First-principles data

SCAN gives monoclinic ordered WSe<sub>0.25</sub>S<sub>0.75</sub>Te (space group Cm, #8) (remark: doubtful: it includes the strain energy of another functional's geometry) a ΔE<sub>mix</sub> vs. Pm WSeTe and Pm WSTe of 1.981 meV per atom.